[r²SCAN] Ca1 Ge2 N4 Zn1 (I-4, tetragonal), for T = 600 K: median heat-carrier MFP = 32 nm, median group velocity of heat-carrying phonons = 4.1 km s⁻¹, median phonon scattering time for heat-carrying modes = 7.0 ps
[r²SCAN] silver indium selenide (AgInSe2) (R-3m, rhombohedral): dν/dP of the highest-wavenumber mode = 2.7 cm-1/GPa, mode Grüneisen parameter γ of the highest optical phonon = 1.03, smallest Gruneisen parameter of phonon modes at 50 cm-1 and above = 1.03, bulk modulus = 66 GPa; vs expt.: AgInSe2 (chalcopyrite, I-42d): bulk modulus 42 GPa